Simulation summary

NbVN2 [Pmm2], Sb substituting for Nb, 25% Sb / DFT-LDA (remark: doubtful: the average over energy may be far from the value at the Fermi level itself, and can even change the other way) / density of states within about 0.4 eV of the Fermi level: 0.240 states/eV per atom
RuWO$_{5}$ [Pmma] / DFT (PBE) / density of states within about 0.4 eV of the Fermi level: 0.207 states/eV per atom
Ni$_{4}$GeSi$_{3}$ [R3] / DFT (r2SCAN) / density of states within about 0.4 eV of the Fermi level: 0.356 states/eV per atom
Si$_{2}$CGe [Pmn2$_{1}$] / GFN1-xTB (tight binding) / density of states within about 0.4 eV of the Fermi level: 0.062 states/eV per atom
NbMoS$_{4}$ [P$\bar{6}$m2], Ta incorporated on the Nb sublattice ($\mathrm{Ta_{Nb}}$), 1-in-4 replacement / DFT (r2SCAN) / density of states within about 0.4 eV of the Fermi level: 0.340 states/eV per atom
CrNiSe$_{2}$ [P$\bar{3}$m1], N incorporated on the Se sublattice ($\mathrm{N_{Se}}$), 1-in-18 replacement / DFT (PBEsol) / density of states within about 0.4 eV of the Fermi level: 0.619 states/eV per atom / spin polarisation near the Fermi level: 37.67 % / net spin moment of the cell: 19.9 μB / largest spin moment on one atom: 2.556 μB
Sc$_{2}$AgTiN$_{4}$ [P$\bar{6}$m2], C incorporated on the N sublattice ($\mathrm{C_{N}}$) (5-fold site), 25% C-doped / DFT (PBEsol) / density of states within about 0.4 eV of the Fermi level: 0.367 states/eV per atom
C15 Mg2La [Fd-3m], Cd substituting for Mg, 1 in 16 / DFT (r2SCAN) / density of states within about 0.4 eV of the Fermi level: 0.856 states/eV per atom
Y$_{3}$Pd$_{4}$ [R$\bar{3}$], Au incorporated on the Pd sublattice ($\mathrm{Au_{Pd}}$) (site 2 of 3), 12.5% Au-doped / DFT (PBEsol) / density of states within about 0.4 eV of the Fermi level: 0.565 states/eV per atom
Ti2CN [Pmmm] / rSCAN / density of states within about 0.4 eV of the Fermi level: 0.303 states/eV per atom
TaWS$_{3}$Se [P3m1], vanadium incorporated on the Ta sublattice, 1-in-4 replacement / DFT-LDA / density of states within about 0.4 eV of the Fermi level: 0.367 states/eV per atom / net spin moment of the cell: 0.001 μB / largest spin moment on one atom: 0.001 μB
AuInGa [F$\bar{4}$3m] / DFT (PBEsol) (remark: doubtful) / density of states within about 0.4 eV of the Fermi level: 0.301 states/eV per atom